K3Pd8Hg in R3m, rhombohedral, (01-12) slab; r2SCAN meta-GGA; E_surf: 0.87 J/m^2
BaPtSi3 in I4mm, tetragonal, (1 0 1) slab; r2SCAN meta-GGA; E_surf: 0.95 J/m^2
Ca5Pt3 in I4/mcm, tetragonal, (2 1 1) slab; r2SCAN meta-GGA; E_surf: 0.68 J/m^2
Li4TiSe4 in Pnma, orthorhombic, (0 0 1) slab; r²SCAN+rVV10; E_surf: 0.39 J/m^2
Sr32Ge8N31H in P1, triclinic, (1 -1 0) slab; r2SCAN meta-GGA (remark: may be polar); E_surf: 0.86 J/m^2
ScZr2N3 in P63mc, hexagonal, (20-21) slab; r2SCAN meta-GGA; E_surf: 2.11 J/m^2
Ba24SbN7F24 in Cm, monoclinic, (0 1 0) slab; r2SCAN meta-GGA (remark: perhaps lowered by a distortion); E_surf: 0.46 J/m^2
Ca4Sb3 in I-43d, (110) surface; r2SCAN meta-GGA; E_surf: 0.67 J/m^2
CuHgPS4 in Pna21, orthorhombic, (1 0 0) slab; r2SCAN meta-GGA; E_surf: 0.14 J/m^2
Sr2Fe3CuAs4 in P42/mcm, (103) surface; r2SCAN meta-GGA; E_surf: 0.79 J/m^2
Pd3Al4Ge in R3m, rhombohedral, (0001) slab; r2SCAN meta-GGA; E_surf: 1.09 J/m^2
SmDyAl2O6 in Pmn21, orthorhombic, (0 1 0) slab; r2SCAN meta-GGA; E_surf: 1.71 J/m^2
Lu3Ru4Ge13 in Pm-3n, (100) surface; r2SCAN meta-GGA; E_surf: 1.23 J/m^2
PbSiC2 in P3m1, (11-20) surface; DFT (PBEsol); E_surf: 1.09 J/m^2
ThCu4Au in F-43m, cubic, (1 0 0) slab; r2SCAN meta-GGA; E_surf: 1.61 J/m^2
Sc3Ge6SbTe12 in P-1, triclinic, (0 1 -1) slab; r2SCAN meta-GGA; E_surf: 0.24 J/m^2
TiSi2O6 in C2/c, monoclinic, (1 0 -1) slab; r2SCAN meta-GGA; E_surf: 1.37 J/m^2
Zn2Be8Se7S3 in P1, (12-3) surface; r²SCAN+rVV10; E_surf: 0.70 J/m^2
Na2Ba4Ca3MgB6N12 in C2/m, monoclinic, (1 1 1) slab; r2SCAN meta-GGA (remark: may be polar); E_surf: 1.05 J/m^2
Tm3Pt3Ga8 in Immm, orthorhombic, (1 2 1) slab; r2SCAN meta-GGA; E_surf: 1.40 J/m^2
NaSn8Ge22MoTe32 in Cm, monoclinic, (1 1 0) slab; r²SCAN+rVV10; E_surf: 0.35 J/m^2
MnFe4Ga in P-1, triclinic, (-2 2 1) slab; r2SCAN meta-GGA; E_surf: 2.05 J/m^2
Y2AcS4 in Cmcm, orthorhombic, (0 0 1) slab; r2SCAN meta-GGA; E_surf: 0.75 J/m^2
Au7Zn in I4/mmm, tetragonal, (1 1 4) slab; r2SCAN meta-GGA; E_surf: 0.89 J/m^2
Zr15MoO6N18 in R3, rhombohedral, (40-41) slab; r2SCAN meta-GGA (remark: perhaps lowered by a distortion); E_surf: 1.35 J/m^2
Zr5W3Re4Si6 in Amm2, (211) surface; r2SCAN meta-GGA; E_surf: 2.79 J/m^2
perovskite BiRhO3, (0 1 1) slab; r2SCAN meta-GGA (remark: may be polar); E_surf: 1.27 J/m^2
full-Heusler Ru2VGe, (1 1 1) slab; r²SCAN+rVV10; E_surf: 2.62 J/m^2
Co2TiGe in Fm-3m, (110) surface; r2SCAN meta-GGA; E_surf: 2.20 J/m^2
Pt4CuAg3 in P2/m, monoclinic, (1 1 0) slab; r²SCAN+rVV10; E_surf: 1.92 J/m^2
CrB-type nickel monoboride, (1 3 0) slab, nonmagnetic calculation; r2SCAN meta-GGA; E_surf: 1.98 J/m^2
zircon-type hafnium(IV) silicate, (3 1 0) slab; r2SCAN meta-GGA; E_surf: 1.40 J/m^2